DFT results

compound  functional  remark  result
amorphous Sb40Te52S8  r2SCAN+rVV10  a learned potential made the glass  density 5.664 g/cm³; Young's modulus 19.8 GPa; mean coordination 2.62; mean bond length 2.841 Å; formation energy -0.0241 eV/atom
amorphous 40.7ZrO2–39.5HfO2–19.8Y2O3 (mol%)  r2SCAN+rVV10  a learned potential made the glass  density 6.698 g/cm³; Young's modulus 143 GPa; mean coordination of the cations 6.48; mean bond length 2.185 Å; formation energy -3.77 eV/atom
amorphous Zr67W28Ir5  r²SCAN  a learned potential made the glass  density 9.788 g/cm³; mean coordination 12.5; mean bond length 3.098 Å; formation energy 0.0708 eV/atom
amorphous Ge39Si10S31.6Se19.4  a learned potential  -  density 3.592 g/cm³; number density 38.23 atoms/nm³; mean coordination 2.96